Formula & Symmetry & System & Theory & Remark & Result \\
\hline
Zn2CdBeS4 & #121 & - & PET-OMat-S (machine-learned potential) & without LO-TO splitting & top zone-centre optical mode 509 cm-1 \\
ZnPtBa & #194 & - & DFT-PBEsol & - & ħω_p (directional average) 4.040 eV; in-plane Drude plasma frequency 4.310 eV; bare c-axis plasma frequency ω_p,c 3.438 eV; product of resistivity and electron mean free path, averaged over directions 21.41 10⁻¹⁶ Ω m²; resistivity–mean free path product in the basal plane 19.20 10⁻¹⁶ Ω m²; ρ_0λ along c 27.78 10⁻¹⁶ Ω m² \\
silver zinc tin sulfide & #121 & +0.5% isotropic strain within the (001) plane & evGW@r2SCAN & - & calculated bandgap 1.40 eV \\
ZnHgMg2S4 & #115 & - & DFT-PBEsol & - & static relative permittivity 10.2 \\
BiScS3 & #161 & -1.6% strain applied along the [1-100] axis & rVV10 & - & calculated bandgap 1.55 eV \\
Sn5SrTe6 & #12 & - & WC & - & CBM effective mass 0.12 m₀ \\
PbCdSSe & P3m1 & on the lattice of PbHgSSe & DFT-HSE06 & - & calculated minimum direct band gap 2.123 eV \\
Ta2AlLuO8 & #65 & - & MACE-MPA-0 (machine-learned potential) & - & Voigt–Reuss–Hill shear modulus 91.38 GPa; aggregate Young's modulus Y (VRH) 235.7 GPa; Poisson's ratio ν_H in the Hill approximation 0.290; isotropic aggregate V_P 6.162 km s⁻¹; isotropic aggregate V_S 3.353 km s⁻¹; θ_D^el 489.4 K \\